Within rev-vdW-DF2, *Hf(NH)F3 → *HfNF3 + *H on the Hf/N-terminated HfN(100) facet (remark: the barrier may be too low, as DFT didn't follow the whole path) is found to have a N-H separation at the saddle point for the dissociating bond of 1.40 Å, an imaginary frequency of the transition state (magnitude, rigid slab) of 1334 cm^-1, a net adsorbate charge at the transition state from Bader analysis of -1.56 e and an E_ZPE(TS) − E_ZPE(IS) of -0.12 eV.